DFT results

[r2SCAN+rVV10] C30H34Co2N4O8 (P-1, triclinic): exfoliation energy = 15.1 meV/Å², energy of exfoliation = 22 meV per atom, monolayer ionization energy = 4.45 eV, monolayer electron affinity χ = 2.77 eV
[r²SCAN] η-trimanganese dinitride (I4/mmm, tetragonal), (001) face, outermost layer MnN, subsurface Mn: work function φ = 3.42 eV
[DD-RSH-CAM] rutile GeO2 (P42/mnm), C on O's site (remark: further charges may be stable): (0/−) thermodynamic transition level above the valence band edge = 3.14 eV, (0/−) thermodynamic transition level below the conduction band edge = 2.06 eV
[r²SCAN] O5Pr2S2Ti2 (I4/mmm, tetragonal), (001) face, outermost layer S, subsurface Pr: surface energy γ = 0.33 J/m^2